First-principles data

At the HSE06 ΔSCF level, an N atom (bonded to 1 H at 1.02 Å and 2 Si at 1.67 to 1.83 Å; 2.8 Å from the defect's centre; 1.1 Å into the amorphous Si3N4 from the interface) at an N vacancy (charge +1; 2.2 Å into the amorphous Si3N4 from the interface) in a stack of Si3N4/Si(111) stack (remark: atoms' shifts narrowly missed their lab check; one small model of the interface) shows a core-level N 1s binding-energy shift (relative to the same atom without the defect) of 1.23 eV.
At the HSE06 ΔSCF on r2SCAN+rVV10 geometries level, an N atom (bonded to N, and to Ti of the surface) of intact adsorbed N2O on clean anatase TiO2(101) (at a coverage of 0.86/nm²) (remark: not checked against measurements; less sure, as electrons probably drifted into a level that the hole pulls down) shows a core-level N 1s binding-energy shift (relative to N bonded to N in gaseous N2O) of -0.99 eV.
At the HSE06 ΔSCF on r2SCAN+rVV10 geometries level, an N atom (in C4H13HfN2O; bonded to 2 C and Hf, and to Hf of the surface) of the adsorbed product of the step O-Hf(NMe2)3* + H2O → O-Hf(NMe2)2(OH)* + HNMe2 (earlier: Hf(NMe2)4 binds at O-H and loses NMe2 as HNMe2) on amorphous HfO2 with 6.7 OH per nm² (coverage 0.84 per nm²) (remark: not checked against measurements; one small patch, and a learned potential made the glass; the product may have lower forms) shows a core-level N 1s binding-energy shift (relative to N bonded to 2 C and Hf in gaseous Hf(NMe2)4) of -0.38 eV.
According to PBEsol ΔSCF on r2SCAN+rVV10 geometries, an N atom (in C5H12CuNO; bonded to 3 C and Cu) of the adsorbed product of the step Si-H* + Cu(dmap)2 → Si-Cu(dmap)* + Hdmap (dmap = 1-dimethylamino-2-propoxo) on H–Si(100)(2×1) with one Si–H bond per dimer atom (at a coverage of 0.85/nm²) (remark: not checked against measurements; the product may have lower forms) has a core-level N 1s binding-energy shift (relative to N bonded to 3 H in gaseous NH3) of -0.70 eV.
According to PBEsol ΔSCF on r2SCAN+rVV10 geometries, an N atom (in H3N2; bonded to H and N, and to Pd of the surface) of the adsorbed product of the step N2H4 → NHNH2* + H* (N2H4 dissociates at a bond to H) on pristine palladium (111) substrate (at a coverage of 0.95/nm²) (remark: not checked against measurements; the product may have lower forms) has a core-level N 1s binding-energy shift (relative to N bonded to 2 H and N in gaseous N2H4, after adding the adsorbate-free surface's work function) of -2.44 eV.
At the HSE06 ΔSCF on r2SCAN+rVV10 geometries level, an N atom (in C7H14HfN3; bonded to 2 C and Hf; accepting an H bond from N) of the adsorbed product of the step N-Hf(C5H5)(NMe2)2* + N2H4 → N-Hf(C5H5)(NMe2)(NHNH2)* + HNMe2 (earlier: HfCp(NMe2)3 binds at N-H and loses NMe2 as HNMe2) on β-Si3N4(0001) with 6.0 NH2 and 6.0 NH per nm² (coverage 0.67 per nm²) (remark: not checked against measurements; the product may have lower forms) shows a core-level N 1s binding-energy shift (relative to N bonded to 2 C and Hf in gaseous HfCp(NMe2)3, a mean over 3 such atoms) of -1.21 eV.
According to r2SCAN ΔSCF on HSE06 geometries, an N atom (bonded to 4 Si at 1.78 to 1.96 Å; 2.1 Å from the defect's centre; 4.1 Å into the amorphous Si3N4 from the interface at the N face (000-1) of GaN) at an N vacancy (charge +3; 4.0 Å into the amorphous Si3N4 from the interface at the N face (000-1) of GaN) in a stack of GaN/Si3N4 heterostructure formed on the polar surfaces of GaN (remark: atoms' shifts narrowly missed their lab check; one small model of the interface) has a core-level N 1s binding-energy shift (relative to the same atom without the defect) of 2.72 eV.
At the r2SCAN ΔSCF on r2SCAN+rVV10 geometries level, an N atom (in C2H7NSi; bonded to 2 C and Si; accepting an H bond from O) of the adsorbed product of the step O-H* + O-SiH(NMe2)2* → (O)2SiH(NMe2)* + HNMe2 (earlier: SiH(NMe2)3 binds at O-H and loses NMe2 as HNMe2) on a-InGaZnO4 (6.9 OH/nm²) (at a coverage of 0.86/nm²) (remark: not checked against measurements; one small patch, and a learned potential made the glass; the surface is metastable, as it has a lower form; the product may have lower forms) shows a core-level N 1s binding-energy shift (relative to N bonded to 2 C and Si in gaseous SiH(NMe2)3) of -0.65 eV, an initial-state part of the N 1s shift (relative to N bonded to 2 C and Si in gaseous SiH(NMe2)3) of 0.35 eV and a final-state (screening) part of the N 1s shift (relative to N bonded to 2 C and Si in gaseous SiH(NMe2)3) of -1.00 eV.
According to r2SCAN ΔSCF on r2SCAN+rVV10 geometries, an N atom (bonded to 2 C and Hf; one of 2 alike) of intact adsorbed Hf(NEtMe)4 on pristine aluminum (111) substrate (at a coverage of 0.69/nm²) (remark: not checked against measurements; the hole is probably overscreened in this small cell) has a core-level N 1s binding-energy shift (relative to N bonded to 2 C and Hf in gaseous Hf(NEtMe)4, after adding the adsorbate-free surface's work function) of -0.09 eV and a final-state (screening) part of the N 1s shift (relative to N bonded to 2 C and Hf in gaseous Hf(NEtMe)4, after adding the adsorbate-free surface's work function) of -1.63 eV.
According to r2SCAN ΔSCF, an N atom (bonded to 5 Ti at 2.04 to 2.10 Å; 2.3 Å from the defect's centre; 2.2 Å into the electrode from the electrode's outer plane) at a Ti vacancy (in the electrode's outer plane) in a stack of m-HfO2(010) with TiN(001) top and bottom electrodes and 3.7 additional O atoms per nm² (remark: atoms' shifts narrowly missed their lab check; one small model of the interface; includes a wider rearrangement of the stack; atoms move off their sites) has a core-level N 1s binding-energy shift (relative to the same atom without the defect) of -0.56 eV.
According to RPBE ΔSCF on r2SCAN+rVV10 geometries, an N atom (bonded to 2 C and Hf, and to Ni of the surface) of intact adsorbed Hf(NEtMe)4 on bare NiSi(010), in the setting Pnma, whose b is the shortest axis (coverage 0.44 per nm²) (remark: not checked against measurements; the thin slab distorts; the surface is metastable, as it has a lower form) has a core-level N 1s binding-energy shift (relative to N bonded to 2 C and Hf in gaseous Hf(NEtMe)4, after adding the adsorbate-free surface's work function) of 0.63 eV.
At the HSE06 ΔSCF on r2SCAN geometries level, a Li–Al defect pair (Li_i–Al_Ga) in hexagonal GaN (charge +1, atom: N with 1 Al at 1.92 Å, 1 Li at 1.97 Å and 3 Ga at 2.00 to 2.02 Å, 1.9 Å from the defect) (remark: such values missed their lab check) shows a core-level N 1s binding-energy shift (relative to the perfect crystal) of 0.54 eV.